{"formula": "low-density amorphous InGaZnO₄ (5.53 g/cm³)", "case": "Zn atom (bonded to 4 O; 3.82 Å from the defect) at an O vacancy (charge +2; the missing O was bonded to 2 In and 1 Ga; nearest metals In at 2.2 Å, Ga at 2.3 Å, In at 2.4 Å, In at 3.3 Å and Ga at 3.6 Å)", "xc": "r²SCAN", "remark": "not checked against measurements; a learned potential made the glass; without the cell's charged background, about 0.2 eV higher per unit of positive charge; with the core hole its sign may differ", "initial-state Zn 1s binding-energy shift (relative to its element's mean in the defect-free film) [eV]": 0.05, "initial-state Zn 1s binding-energy shift (relative to the same atom without the defect) [eV]": 0.11}